First-principles data

1. clean In0.5Ga0.5As(110), surface Ga atom (bonded to 3 As, and to Cl of the adsorbate; 0.7 Å below the adsorbate-free surface's top heavy atom) beside intact adsorbed Cl2, adsorption density 0.69 nm⁻²: r2SCAN+rVV10 (remark: the alloy is an ordered stand-in; at best metastable, as a reacted form is lower) shortest Ga–As bond 2.42 Å, longest Ga-As bond distance 2.60 Å, d(Ga–Cl_ads) 2.36 Å